DFT results

formula  case  method  minimum O–Si distance reached in the cell [Å]  minimum Si–Si pair separation r_min attained in the simulation box [Å]
Si₂N₂O (disilicon dinitride oxide)  oxygen recoil atom, single 10.9 eV recoil event, 200-atom sinoite supercell with a > b > c at 0 K, struck atom 2-fold coordinated by Si, momentum along [-0.25 0.08 -1], at 75° to the direction of a bonded atom, initial line of flight passing 0.5 Å from the Si atom 4.8 Å ahead  r2SCAN molecular dynamics  1.57  2.47